First-principles data

With r2SCAN+SOC, we obtain for neutral Ar at an interstitial site (Ar_{i}) in ScHfSb (P4/nmm) (supercell size: 24 atoms, reference: pure elements) a formation energy of 5.37 eV. With r2SCAN+SOC, we obtain for a neutral Ni vacancy defect (v_{Ni}) (site 1 of 3) in WNi7 (P-6m2) (24-atom simulation cell, W-rich chemical potentials) (remark: doubtful: it includes the strain energy of another functional's geometry) a formation energy of 1.36 eV. With DFT (r2SCAN), we obtain for a neutral Ir vacancy defect (Va_{Ir}) in Y2VIr3 (R-3m) (supercell size: 24 atoms, reference: pure elements) a formation energy of 3.35 eV. With hybrid DFT (HSE06), we obtain for neutral O at an interstitial site (O_{i}) in HfMoPt4Si6 (Pm) (supercell size: 24 atoms, reference: pure elements) (remark: doubtful: it includes the strain energy of another functional's geometry) a formation energy of -1.63 eV. Calculations on neutral In on the W site (In_{W}) in WInO4 (Cmmm) (supercell size: 24 atoms, reference: pure elements) with hybrid DFT (HSE06) (remark: doubtful: it includes the strain energy of another functional's geometry) yield a formation energy of 0.36 eV. With DFT (PBEsol), we obtain for neutral Ge on the Si site (Ge_{Si}) in Sn3SiGe4 (Amm2) (supercell size: 32 atoms, reference: pure elements) a formation energy of -0.21 eV. With DFT (LDA), we obtain for neutral Au on the In site (Au_{In}) in Ti2Pd2Au2InAl (P-4m2) (supercell size: 32 atoms, reference: pure elements) (remark: doubtful: it includes the strain energy of another functional's geometry) a formation energy of 0.40 eV. Calculations on a neutral S vacancy (5-fold site) in Ba6ZrS8 (Fm-3m) (30-atom cell, from the pure elements) with SevenNet-l3i5 (machine-learned potential) yield a formation energy of 3.06 eV. Calculations on a neutral Co vacancy defect (v_{Co}) (site 2 of 4) in TaNbW2Co8 (P3m1) (supercell size: 36 atoms, reference: pure elements) with r2SCAN+rVV10 (remark: doubtful: it includes the strain energy of another functional's geometry) yield a formation energy of -1.37 eV. Calculations on a neutral Ti vacancy (7-fold site) in Ti5Sn4 (P63/mcm) (36-atom cell, Ti-rich) with r2SCAN+SOC (remark: doubtful: it includes the strain energy of another functional's geometry) yield a formation energy of 1.37 eV. With DFT (LDA), we obtain for a neutral Te vacancy (site 1 of 3) in Ga8Te3Se4S (Pm) (32-atom cell, from the pure elements) (remark: doubtful: it includes the strain energy of another functional's geometry) a formation energy of 2.45 eV. With r2SCAN+D3(BJ), we obtain for neutral Li at an interstitial site (Li_{i}) in HfPt4S2Se8 (P-3m1) (supercell size: 45 atoms, reference: pure elements) a formation energy of -1.64 eV. With DFT (r2SCAN), we obtain for neutral Fe on the Ta site (Fe_{Ta}) in TaFe (Pm-3m) (32-atom simulation cell, Ta-rich chemical potentials) a formation energy of 0.50 eV. With hybrid DFT (HSE06), we obtain for a neutral Pt interstitial in Zr6PtGe2 (P31m) (27-atom cell, from the pure elements) (remark: doubtful: it includes the strain energy of another functional's geometry) a formation energy of -0.81 eV. Calculations on a neutral Ni vacancy defect (v_{Ni}) in NiCu (P63/mmc) (36-atom simulation cell, Cu-rich chemical potentials) with DFT (PBEsol) yield a formation energy of 1.72 eV. With DFT (r2SCAN), we obtain for a neutral H interstitial in β-Hg (I4/mmm) (32-atom cell, from the pure elements) (remark: doubtful: it relaxed to a cell whose proportions differ from the given one's by over 8%) a formation energy of 0.94 eV.